Calculated properties

rutile NiF2 by PBE+U => speed of sound for longitudinal waves 5.92 km/s, transverse sound velocity v_t 3.03 km/s, Debye characteristic temperature 434 K; vs lab value: longitudinal speed of sound = 6.147 km/s (rutile, 300 K, isotropic Hill average from single-crystal elastic constants, ultrasonic pulse), transverse speed of sound = 3.088 km/s (rutile, 300 K, isotropic Hill average from single-crystal elastic constants, ultrasonic pulse), Debye temperature = 461.9 K (rutile, 300 K, from elastic constants, from Hill average sound velocities at room temperature, ultrasonic pulse)